Calculated properties

At the PET-OMat-S (machine-learned potential) level, a 2D form of AlBN<sub>2</sub> (remark: doubtful: the cell and its end members may not have kept one structure) shows a mixing enthalpy ΔH<sub>mix</sub> with respect to BN and AlN in the same 2D structure of 268.2 meV atom⁻¹.